Ni₂Cu₃Al₃ (No. 189), Ga-on-Al substitution, 1 in 9 | r²SCAN+SOC (remark: doubtful: it includes the strain energy of another functional's geometry) | substitution energy 0.45 eV
Mg₅ZnO₆ (No. 155), H-on-O substitution (site 1 of 3), 1 in 24 | r²SCAN | substitution energy 6.93 eV
Pt₂Pd₄B (No. 70), In-on-Pd substitution, 1 in 16 | PBEsol | substitution energy -1.06 eV
Al₄Hf₂ZrC₆ (No. 166), Zn-on-Al substitution (site 1 of 2), 1 in 16 | PET-OMat-S (machine-learned potential) | substitution energy 1.95 eV
Sc4Si3 (I-43d), C substituting for Si, 1 in 12 | SevenNet-l3i5 (machine-learned potential) | substitution energy 1.43 eV
Zn₆S₅Te (No. 146), P-on-S substitution (site 3 of 3), 1 in 20 | r²SCAN+D3(BJ)-ATM (remark: doubtful: it includes the strain energy of another functional's geometry) | substitution energy 2.52 eV
Mg₁₂AuIn₃ (No. 123), Pb-on-In substitution (site 1 of 2), 1 in 6 | LDA (remark: doubtful: it includes the strain energy of another functional's geometry) | substitution energy 0.14 eV
zinc telluride (ZnTe), C-on-Zn substitution, 1 in 16 | PET-OMat-S (machine-learned potential) | substitution energy 5.28 eV
Mg3Pd2Ag3 (P-62m), Al substituting for Mg, 1 in 9 | r²SCAN+rVV10 (remark: doubtful: it includes the strain energy of another functional's geometry) | substitution energy -0.36 eV
CaNi₄Si₆ (No. 121), Sb-on-Si substitution (8-fold site), 1 in 18 | PET-OMAD-S (machine-learned potential) | substitution energy 1.11 eV
SrNiCuGa (No. 160), Zn-on-Cu substitution, 1 in 8 | r²SCAN+SOC (remark: doubtful: it includes the strain energy of another functional's geometry) | substitution energy -0.21 eV
ZrTaSn₂S₈ (No. 10), In-on-Sn substitution (site 2 of 2), 1 in 4 | r²SCAN (remark: doubtful: it includes the strain energy of another functional's geometry) | substitution energy 0.09 eV
Zr₃SiO₈ (No. 121), F-on-O substitution (4-fold site), 1 in 32 | r²SCAN+rVV10 | substitution energy 1.86 eV
Pt5GaBi (P4/mmm), Ag substituting for Bi, 1 in 4 | r²SCAN | substitution energy 0.93 eV
cubic antiperovskite Ca3GeO (Pm-3m), Sb substituting for Ge, 1 in 8 | r²SCAN (remark: doubtful) | substitution energy -0.81 eV
Hf₂InN (No. 166), As-on-N substitution, 1 in 7 | optB86b-vdW (remark: doubtful: it includes the strain energy of another functional's geometry) | substitution energy 3.97 eV